DFT results

Calculations on the reaction [C8H11O2Si]* + HfCp(NMe2)3 → NMe2* + [C8H11O2Si]Hf(C5H5)(NMe2)2* (HfCp(NMe2)3 = (cyclopentadienyl)tris(dimethylamido)hafnium) at a full inhibitor layer of trimethoxy(phenyl)silane (bound by SiPh(OMe)3 + H* → SiC8H11O2* + CH4O; 2.5 per nm²) on a-HfO2 slab with 6.7 surface OH per nm² (lateral cell area 1.19 nm², under 10 Pa of gas) with transition-state theory on ωB97M-V//r2SCAN+rVV10 (remark: not checked against measurements; from a constrained structure, not a true saddle; one patch of a glass that a learned potential made; the final products' energy is unknown; with estimated vibrations) yield a log10 of the net rate per site in s⁻¹ at 150 °C, ignoring competing reactions of -42.1, a log10 of the net rate per site in s⁻¹ at 250 °C, ignoring competing reactions of -35.4 and a log10 of the net rate per site in s⁻¹ at 350 °C, ignoring competing reactions of -30.9.

Calculations on the reaction [C4H9S]* + RuCpEt(CO)2 → [C4H9S]Ru(C5H5)Et(CO)* + CO (RuCpEt(CO)2 = dicarbonyl(cyclopentadienyl)(ethyl)ruthenium) at a full inhibitor layer of butanethiol (bound by BuSH → C4H9S* + ½ H2; 5.7 per nm²), less one molecule per cell, on bare (0001) face of ruthenium (lateral cell area 1.57 nm², under 10 Pa of gas) with transition-state theory on r2SCAN+rVV10 (remark: not checked against measurements; from a constrained structure, not a true saddle; the final products' energy is unknown; with estimated vibrations) yield a log10 of the net rate per site in s⁻¹ at 150 °C, ignoring competing reactions of -27.3, a log10 of the net rate per site in s⁻¹ at 250 °C, ignoring competing reactions of -22.7 and a log10 of the net rate per site in s⁻¹ at 350 °C, ignoring competing reactions of -19.5.

Calculations on the reaction MoF5* + H2 → MoHF4* + HF on TiN(111) with a full layer of O in the places of the next N, and H on one O in three, carrying the product of O-H* + MoF6 → O-MoF5* + HF (lateral cell area 0.93 nm², under 10 Pa of gas) with transition-state theory on rev-vdW-DF2//r2SCAN+rVV10 (remark: not checked against measurements) yield a log10 of the net rate per site in s⁻¹ at 150 °C, ignoring competing reactions of -15.5, a log10 of the net rate per site in s⁻¹ at 250 °C, ignoring competing reactions of -12.1, a log10 of the net rate per site in s⁻¹ at 350 °C, ignoring competing reactions of -9.8 and a log10 of the net rate per site in s⁻¹ at 450 °C, ignoring competing reactions of -8.2.

With transition-state theory on rev-vdW-DF2//r2SCAN+rVV10, we obtain for the reaction O-H* + HfCl4 → O-HfCl3* + HCl at a full inhibitor layer of phenol (bound by phenol + OH* → C6H5O* + H2O; 4.1 per nm²), less one molecule per cell, on a-SiO2 slab with 4.1 surface OH per nm² (lateral cell area 1.45 nm², under 10 Pa of gas) (remark: not checked against measurements; one patch of a glass that a learned potential made; the slab has a lower form; with estimated vibrations) a log10 of the net rate per site in s⁻¹ at 150 °C, ignoring competing reactions of -11.3, a log10 of the net rate per site in s⁻¹ at 250 °C, ignoring competing reactions of -9.4 and a log10 of the net rate per site in s⁻¹ at 350 °C, ignoring competing reactions of -8.0.

Calculations on the reaction Ru(EtCp)2 → C14H17Ru* + H* (by C-H scission; Ru(EtCp)2 = bis(ethylcyclopentadienyl)ruthenium) at a full inhibitor layer of thiophene (bound by thiophene → C4H3S* + ½ H2; 4.7 per nm²) on bare Cu(111) (1.48 nm² cell, gas at 10 Pa) with transition-state theory on optB88-vdW//r2SCAN+rVV10 (remark: not checked against measurements; a higher saddle may lie on the way; an unconfirmed saddle; assumes that the H is carried off; the inhibitors move aside, over an unknown barrier; with estimated vibrations) yield a log10 of the net rate per site in s⁻¹ at 150 °C, ignoring competing reactions of -23.5, a log10 of the net rate per site in s⁻¹ at 250 °C, ignoring competing reactions of -19.1 and a log10 of the net rate per site in s⁻¹ at 350 °C, ignoring competing reactions of -16.1.